H₂Zn₄AsPO₁₀ (space group P1, triclinic) by r²SCAN (remark: doubtful: it includes the strain energy of another functional's geometry) -> ΔE_mix vs. P1̄ HZn₂PO₅ and P1̄ HZn₂AsO₅ 2.028 meV atom⁻¹